Crystal; System; Theory; Remark; Initial-state Ga 1s binding energy relative to the average for gallium in the defect-free film [eV]; Initial-state Ga 1s core-level binding energy shift relative to the same atom in the defect-free structure [eV]
am-InGaZnO4; "Ga atom (bonded to 6 O; 3.92 Å from the defect) at an O vacancy (charge 0; the missing O was bonded to 3 In and 1 Ga; nearest metals In at 1.7 Å, In at 2.2 Å, Ga at 2.2 Å, In at 2.3 Å and Ga at 3.5 Å)"; r2SCAN; "not checked against measurements; a learned potential made the glass; it may ionize in a larger cell; with the core hole its sign may differ"; -0.17; 0.28